DFT results

Within MACE-MPA-0 (machine-learned potential), the (001) surface of GdSb in Fm-3m (9.2 Å film) is found to have a surface energy per unit area of 0.6 J/m².
Within DFT (PBE), orthorhombic YTiO3(100) (film thickness 8.6 Å) is found to have a surface energy per unit area of 1.1 J/m².
Within vdW-DF-cx, ZnWO4(010) in P2/c (film thickness 11.6 Å) is found to have a surface energy per unit area of 0.7 J/m².
Within PET-MAD-S 1.6 (machine-learned potential), the (11-20) surface of InAlN2 in P3m1 (9.9 Å film) is found to have a surface energy per unit area of 1.5 J/m².
Within DFT (PBEsol), MnP-type MoAs(001) (film thickness 9.6 Å) is found to have a surface energy per unit area of 2.1 J/m².
Within DFT (PBE), TiCoCu2(110) in Pmmm (film thickness 8.7 Å) is found to have a surface energy per unit area of 1.7 J/m².
cristobalite-type GeO2(100) in P41212 (film thickness 7.4 Å) was studied in DFT (PBE), where its surface energy per unit area equals 0.4 J/m².
TiGeO4(010) in Cmmm (film thickness 13.0 Å) was studied in DFT (PBE), where its surface energy per unit area equals 0.7 J/m².
The (010) surface of Ga3AsSb2 in Imm2 (6.3 Å film) was studied in PET-MAD-S 1.6 (machine-learned potential), where its surface energy per unit area equals 0.6 J/m².
The (010) surface of NiSi in Pmmn (11.4 Å film) was studied in PET-OMat-S (machine-learned potential), where its surface energy per unit area equals 1.7 J/m².
face-centered cubic Rh(311) (film thickness 9.1 Å) was studied in BLYP, where its surface energy per unit area equals 1.8 J/m².
zincblende GaP(110) in F-43m (film thickness 9.6 Å) was studied in RPBE, where its surface energy per unit area equals 0.6 J/m². In the lab, it shows a surface energy of 1.5 J/m² (single crystal, (110) face, indentation bend fracture).
The (11-20) surface of InGaN2 in P3m1 (8.4 Å film) was studied in revPBE+D3(BJ) (remark: doubtful: it includes the strain energy of another functional's geometry), where its surface energy per unit area equals 1.7 J/m².
Within DFT (PBEsol), Ag2CO3(001) in P21/m (film thickness 14.8 Å) is found to have a surface energy per unit area of 0.4 J/m².
The (100) surface of RuCuAl4 in I422 (5.9 Å film) was studied in DFT (PBEsol), where its surface energy per unit area equals 1.9 J/m².
ScInN2(110) in P4/mmm (film thickness 6.8 Å) was studied in DFT (PBEsol), where its surface energy per unit area equals 1.1 J/m².